DFT results

| compound | symmetry | theory | refractive index extrapolated to infinite wavelength | electronic part of the relative permittivity (ε$_{el}$) | n(589 nm) | long-wavelength Δn | double refraction for 589 nm light | Abbe number |
|---|---|---|---|---|---|---|---|---|
| monoclinic C$_{4}$H$_{8}$N$_{2}$O | P2$_{1}$/c | r2SCAN+rVV10 shifted to the HSE06 gap | 1.63 | 2.66 | 1.65 | 0.164 | 0.173 | 55 |